DFT results

At the harmonic transition-state theory on RPBE//rev-vdW-DF2 level, the reaction Rh(EtCp)(cod)* + O* → Rh(EtCp)* + cyclo[CH(O)CH2CH2CHCHCH2CH2CH]* on Rh(100) (cod: 1,5-cyclooctadiene) (remark: an adsorbed state has a lower form, perhaps behind a barrier; only an estimate, as no saddle converged) shows a common logarithm of the rate constant of the forward reaction in s⁻¹ per site, at 200 °C and unit coverages of -30.8, a common logarithm of the rate constant of the forward reaction in s⁻¹ per site, at 300 °C and unit coverages of -23.1 and a common logarithm of the rate constant of the forward reaction in s⁻¹ per site, at 400 °C and unit coverages of -17.6.
According to HSE06 on r2SCAN geometries, interstitial H at the threading screw (c-type) dislocation in AlN (P63mc) (Burgers vector [0001], line along [0001], lowest core structure found, one defect per 10.0 Å of line) (remark: not checked against measurements) has an equilibrium charge state q at the dislocation core for EF = E_VBM + Eg/2 of 1 e, a most stable charge state in the bulk with the Fermi level at mid-gap of 1 e, a Fermi level above the bulk VBM at which the defect at the core changes between charge states +1 and -1 of 3.18 eV and a charge transition level ε(+1/-1) in the bulk, relative to the VBM of 3.23 eV.
At the PBEsol level, the band of the symmetric C-H stretch of CH3 bonded to Si (3 modes per cell) at the reacting site after the step SiMe3(NMe2) → SiMe3* + NMe2* on pristine Ge(100) in the p(2×2) asymmetric-dimer structure (1.3 nm² cell) (remark: not checked against measurements; the product may have lower forms; rough, from few k-points) shows an absolute IR intensity A per cell (E ∥ surface, both directions summed) of 23 km/mol.
According to r2SCAN on r2SCAN+rVV10 geometries, a free-standing (011) film of 8 cation layers cut from polar orthorhombic (Pca21) ZrO2 (polar axis c, with 1 × (O replaced by NH) on each face per 38 Å² cell) (remark: not checked against measurements; it may have no barrier to the lower form; sensitive to the arrangement of H; only metastable) has an E_vac(P+ face) − E_vac(P− face) of -1.07 eV.
At the r2SCAN+rVV10 level, the band of the Ga-O stretch of OH bonded to Ga (one mode per cell) at the reacting site after the step Ga-O-H* + HfCl4 → Ga-O-HfCl3* + HCl (earlier: GaMe3 binds at O-H and loses Me as CH4, then H2O replaces the grafted group's Me with OH, releasing CH4 (twice)) on SiO2(101) (α-cristobalite, 4.9 single silanols/nm²) (1.6 nm² cell) (remark: not checked against measurements; the product may have lower forms; less sure, as it couples to atoms that were held) shows a per-cell infrared absorption intensity for light polarized normal to the surface of 6.4 km/mol.
According to rev-vdW-DF2, AlF(CH3CH(CH2)CH3)2 adsorbed on the Al-terminated (110) surface of D0₂₃ ZrAl3 (remark: some starts fell apart, so it may be short-lived) has a shortest Al_ads–Al_surf distance of 2.68 Å, a shortest Al–Zr bond length between adsorbate and surface of 2.97 Å, a shortest C–Al bond length between adsorbate and surface of 2.29 Å, a shortest F–Al bond length between adsorbate and surface of 1.88 Å, a longest Al-C bond length in the adsorbate of 2.18 Å and a longest carbon-carbon bond length in the adsorbate of 1.55 Å.
According to r2SCAN ΔSCF on r2SCAN+rVV10 geometries, an F atom (in F4W; bonded to W; accepting an H bond from O; one of 3 alike) of the adsorbed product of the step O-H* + O-WF5* → (O)2WF4* + HF (earlier: WF6 binds at O-H and loses F as HF) on OH-terminated amorphous InGaZnO4 (6.9 OH nm⁻²) (coverage 0.86 per nm²) (remark: not checked against measurements; one small patch, and a learned potential made the glass; the surface is metastable, as it has a lower form; the product may have lower forms) has a F 1s binding energy shift relative to F bonded to W in gas-phase WF6 of -3.46 eV, an initial-state term of ΔEB(F 1s) relative to F attached to W in WF6 gas of -2.31 eV and a F 1s BE shift due to final-state effects, referenced to F bound to W in WF6 vapor of -1.15 eV.
According to PBEsol ΔSCF on r2SCAN+rVV10 geometries, a surface O atom (bonded to 3 Ru, and to Ti of the adsorbate; 0.4 Å above the adsorbate-free surface's top heavy atom) beside intact adsorbed TiBr4 on O-precovered Ru(0001) (0.25 ML, hcp sites, 2×2) (coverage 0.99 per nm²) (remark: its lab check passed, but had no case like this; partly dissociated, with a bond stretched by over 18%; at best metastable, as a reacted form is lower; a bond of the surface opens) has an O 1s core-level binding energy (CLBE, Fermi-level reference, aligned to one measured peak) of 530.69 eV.